Simulation summary

Q: What does DFT (PBE) give for PdNiSn2 in Pmn21?
A: The total DOS at the Fermi energy is 0.257 states/eV per atom.